When the neutral palladium vacancy in CoPdSb2 [P-3m1, No. 164] (36-atom supercell, elemental reference states) is calculated with GGA-PBEsol, the formation energy E_f is 1.08 eV.
We ran PET-OMAD-S (machine-learned potential) on Hf2Ga2Al [Fdd2, No. 43] and found that its atomic volume is 17.3 Å³/atom.
When tantalum on the zirconium site (next to 2 Ni and 10 Si) in Zr2NiSi3 [Fmmm, No. 69] (sublattice concentration 1/8) is calculated with r²SCAN, the cell length a is 7.310 Å, the unit-cell edge length b is 7.688 Å, the cell parameter along the c axis is 13.32 Å, the average of the 12 shortest interatomic distances from the doping site is 2.877 Å and the atomic volume change ΔΩ/Ω_0 is -1.488 %.
We ran HSE on oxygen on the nitrogen site (site 1 of 5) in Ti2Nb4CN5 [P1, No. 1] (sublattice concentration 1/15) (remark: doubtful: it includes the strain energy of another functional's geometry) and found that its substitution energy is -1.63 eV.
When Zr6AlCrO2 [Amm2] is calculated with GGA-PBEsol, the formation enthalpy is -1.21 eV/atom.
We ran GGA-PBEsol on chromium on the vanadium site in VPt9Pd2 [P4/mmm, No. 123] (sublattice concentration 1/4) (remark: doubtful) and found that its net μ_spin per cell is 3.467 Bohr magnetons.
We ran PET-MAD-S 1.6 (machine-learned potential) on BeZnGe2As4 [I-4, No. 82] and found that its compression modulus is 68 GPa.
We ran GGA-PBEsol on a (10-10) slab of Hf2ZnC (around 8 Å in thickness, indices relative to the ordered structure's axes, outermost Zn exchanged for In) and found that its average distance from each atom to its closest neighbor is 2.359 Å, its height difference Δz between the highest and lowest atoms is 7.170 Å and its distance from a substituted site to the nearest host atom in the film is 2.897 Å.
We ran DFT-LDA on Pd5Cu2Sb [Fmmm, No. 69] and found that its D(E) averaged from about 0.4 eV below to about 0.4 eV above E_F is 0.537 states/eV per atom.
We ran r2SCAN+SOC on a (110)-oriented Nb5Cu surface [P4/mmm, No. 123] (4.7 Å thick film) and found that its electron work function is 4.40 eV.
We ran HSE on the neutral iron vacancy in LiFePb2O6 [R3, No. 146] (40-atom supercell, elemental reference states) (remark: doubtful: it includes the strain energy of another functional's geometry) and found that its formation energy E_f is 8.17 eV.
We ran HSE on chlorine on the tellurium site in ordered GeSe0.75Te0.25 [Pmn21, No. 31] (sublattice concentration 1/4) and found that its calculated largest energy gap near the Fermi level is 0.845 eV and its calculated energy separation between the highest filled and lowest empty states is 0.000 eV.